DFT results

At the PBE level, Hf2FeCoAs2 [I-42d] shows a net moment of 0.16 μB per atom.